Simulation summary

* rhombohedral Sc$_{4}$Ag$_{2}$CuAl (R$\bar{3}$m), Mg$_\text{Ag}$ center, 1/8 substitution: r2SCAN substitution energy 0.4 eV